Within PBE+D3(BJ), monoclinic BiSbSeTe2 in Cm (-0.8% uniaxial deformation along [100]) is found to have a strain energy E_s of 0.206 meV/atom and a tension-positive uniaxial stress of -0.262 GPa.
Within PET-OMat-S (machine-learned potential), monoclinic Cu2PbO2 in C2/c (-2.25% biaxial strain in (001), no Poisson relaxation) is found to have a strain energy E_s of 6.092 meV/atom and an average in-plane stress (tensile positive) of -2.960 GPa.
TiNbCo4Al2 in P-4m2 (+1% biaxial strain in the (001) plane) was studied in PET-OMat-S (machine-learned potential), where its strain energy E_s equals 2.342 meV/atom and its average in-plane stress (tensile positive) equals 2.845 GPa.
hexagonal TaNb5N6 in P-62m (-0.8% (0001) biaxial strain) was studied in CHGNet 0.3.0 (machine-learned potential), where its strain energy E_s equals 0.718 meV/atom and its average in-plane stress (tensile positive) equals -1.392 GPa.
trigonal GaAlAsSb in P3m1 (+0.5% uniaxial deformation along [1-100]) was studied in SevenNet-0+D3(BJ) (machine-learned potential), where its strain energy E_s equals 0.118 meV/atom and its tension-positive uniaxial stress equals 0.293 GPa.
An ultrathin sheet of Hf2Sn2TeS3Se4 (ε_biax = +1% in plane) was studied in DFT-PBE, where its strain energy E_s equals 1.297 meV/atom and its avg. in-plane σ_2D (tension > 0) equals 0.538 N/m.
Within EAM (force field), monoclinic CuZr in Cm (-2% (100) biaxial strain) (remark: doubtful: it relaxed to a cell whose proportions differ from the given one's by over 8%) is found to have a strain energy E_s of 6.437 meV/atom and an average in-plane stress (tensile positive) of -2.698 GPa.
GeSi2 in C2/m (+3.6% uniaxial strain along [100], other dimensions held) was studied in optB86b-vdW, where its strain energy E_s equals 13.89 meV/atom and its tension-positive uniaxial stress equals 5.678 GPa.
Within PBE+D4, rhombohedral CdZnO2 in R3m (-0.5% (11-20) biaxial strain) is found to have a strain energy E_s of 0.331 meV/atom and an average in-plane stress (tensile positive) of -0.748 GPa.
Within SevenNet-0 (machine-learned potential), cubic Ti2C (-2% (001) biaxial strain) is found to have a strain energy E_s of 6.152 meV/atom and an average in-plane stress (tensile positive) of -3.797 GPa.
NbAsO5 in P4/nmm (+2% uniaxial strain along [110]) was studied in MACE-MPA-0+D3(BJ) (machine-learned potential), where its strain energy E_s equals 2.287 meV/atom and its tension-positive uniaxial stress equals 2.750 GPa.
tetragonal In2GaSb3 in I-4m2 (+2% (001) biaxial strain) was studied in PET-OMat-S (machine-learned potential), where its strain energy E_s equals 4.227 meV/atom and its average in-plane stress (tensile positive) equals 1.007 GPa.
Within DFT-r2SCAN, rhombohedral NaBiTi2O6 in R3 (+0.8% uniaxial deformation along [0001]) is found to have a strain energy E_s of 0.386 meV/atom and a tension-positive uniaxial stress of 1.306 GPa.
orthorhombic Ag3Cu3Sn2 in Pmm2 (-1% (001) biaxial strain) was studied in DFT-PBEsol, where its strain energy E_s equals 1.226 meV/atom and its average in-plane stress (tensile positive) equals -1.127 GPa.
Within DFT-PBE, LaLuO3 in P3m1 (+2.4% biaxial strain in the (0001) plane, other dimensions held) is found to have a strain energy E_s of 16.51 meV/atom and an average in-plane stress (tensile positive) of 7.366 GPa.
Within PET-OMAD-S+D3(BJ) (machine-learned potential), α-CsCl in Pm-3m (-0.75% (110) biaxial strain) is found to have a strain energy E_s of 0.511 meV/atom and an average in-plane stress (tensile positive) of -0.354 GPa.
Within DFT-PBE, BaSnHf2O6 in Amm2 (+1% uniaxial strain along [100]) is found to have a strain energy E_s of 1.050 meV/atom and a tension-positive uniaxial stress of 2.355 GPa.
tetragonal BaTiO3 (+3% (110) biaxial strain) was studied in rigid-ion Morse (force field) (remark: doubtful), where its strain energy E_s equals 23.47 meV/atom and its average in-plane stress (tensile positive) equals 9.306 GPa.
monoclinic NbTi3O8 in C2/m (-1.2% (001) biaxial strain) was studied in PET-MAD-S 1.6 (machine-learned potential), where its strain energy E_s equals 2.461 meV/atom and its average in-plane stress (tensile positive) equals -3.111 GPa.
orthorhombic Cd2ZnSTe2 in Imm2 (+1% (001) biaxial strain) was studied in PBE+D3, where its strain energy E_s equals 0.507 meV/atom and its average in-plane stress (tensile positive) equals 0.460 GPa.
An ultrathin sheet of MoS2 (uniaxial ε = +1.5% along the shortest lattice translation) was studied in DFT-PBEsol, where its strain energy E_s equals 2.357 meV/atom and its uniaxial stress (tension positive) equals 1.873 N/m.
Within rSCAN, Al5P3As2 in I-4m2 (-0.75% biaxial strain in the (110) plane) is found to have a strain energy E_s of 1.022 meV/atom and an average in-plane stress (tensile positive) of -1.012 GPa.
Within DFT-PBEsol, BaSrHfTiO6 in F-43m (-1.6% biaxial strain in the (001) plane) (remark: doubtful) is found to have a strain energy E_s of 8.877 meV/atom.
Within rev-vdW-DF2, monoclinic HfSSe in P2/m (+0.5% uniaxial deformation along [001]) is found to have a strain energy E_s of 0.238 meV/atom and a tension-positive uniaxial stress of 0.627 GPa.
Within Stillinger-Weber (force field), trigonal CdZnSeTe in P3m1 (+1% biaxial strain in (0001), no Poisson relaxation) is found to have a strain energy E_s of 2.125 meV/atom and an average in-plane stress (tensile positive) of 1.199 GPa.
MoB-type WB (-2% (001) biaxial strain) was studied in MACE-MPA-0 (machine-learned potential), where its strain energy E_s equals 17.38 meV/atom and its average in-plane stress (tensile positive) equals -13.04 GPa.
Within rev-vdW-DF2, beta-SnSe (+0.75% (010) biaxial strain) is found to have a strain energy E_s of 1.091 meV/atom and an average in-plane stress (tensile positive) of 0.890 GPa.
monoclinic Zn2HfSnO6 in P21/c (-1.5% (010) biaxial strain) was studied in MACE-MPA-0 (machine-learned potential), where its strain energy E_s equals 5.158 meV/atom and its average in-plane stress (tensile positive) equals -4.862 GPa.
Within SevenNet-0+D3(BJ) (machine-learned potential), In3Ga3S2Se4 in Cm (-2% uniaxial strain along [100]) is found to have a strain energy E_s of 1.219 meV/atom and a tension-positive uniaxial stress of -0.774 GPa.
tetragonal Ba2LiScO4 in P4/mmm (-1% (001) biaxial strain) was studied in rigid-ion Morse (force field), where its strain energy E_s equals 1.672 meV/atom and its average in-plane stress (tensile positive) equals -1.510 GPa.
orthorhombic Mg2AuIn in Pmm2 (-1% (010) biaxial strain) was studied in DFT-PBE (remark: doubtful), where its strain energy E_s equals 1.020 meV/atom.
HfZrGe4Si2O16 in C2/m (-0.75% biaxial strain in the (001) plane) was studied in DFT-PBE (remark: doubtful: it includes the strain energy of another functional's geometry), where its strain energy E_s equals 4.874 meV/atom.